Simulation summary

RPBE predicts that a single adsorbed molybdenum atom on (100)-oriented copper strained 1.5% in biaxial tension (remark: not checked against measurements) has an Ed (hopping, easiest direction) of 0.474 eV and an Ea (exchange mechanism, adatom with surface atom) of 0.558 eV.
r2SCAN+rVV10 gives a single ruthenium adatom on tungsten (110) subjected to 1.5% in-plane biaxial compression (remark: not checked against measurements) an Ed (hopping, easiest direction) of 0.893 eV.
RPBE predicts that Ir/Ru(2 ML)/Ir(111) with the overlayer pseudomorphic, single adatom (remark: not checked against measurements; the added element's arrangement is assumed) has an Ed (hopping, easiest direction) of 0.577 eV.
rev-vdW-DF2 predicts that an O monomer on the bare TiN(111) surface with Ti termination (remark: the same calculation in r2SCAN+rVV10 missed its lab check on barriers; the program warned about an electronic state) has an Ed (hopping, easiest direction) of 0.518 eV.
RPBE gives one adsorbed Zn atom on an Mo(110) substrate (remark: the same calculation in r2SCAN+rVV10 missed its lab check on barriers) an Ed (hopping, easiest direction) of 0.182 eV.
RPBE gives a single Ru adatom on one layer of pseudomorphic Mo on Ru(0001) (remark: not checked against measurements; the added element's arrangement is assumed) an Ed (hopping, easiest direction) of 0.425 eV.
r2SCAN+rVV10 predicts that one adsorbed Au atom on an Ta(110) substrate (remark: this method missed its lab check on barriers) has an Ed (hopping, easiest direction) of 0.414 eV.
r2SCAN+rVV10 gives a single Mo adatom on the Co_0.75Zn_0.25 top layer of Co(0001) (remark: not checked against measurements; the added element's arrangement is assumed) an Ed (hopping, easiest direction) of 0.608 eV and an Ea (exchange mechanism, adatom with surface atom) of 1.215 eV.
r2SCAN+rVV10 predicts that one adsorbed Ce atom on an Ag(111) substrate (remark: this method missed its lab check on barriers) has an Ed (hopping, easiest direction) of 0.017 eV.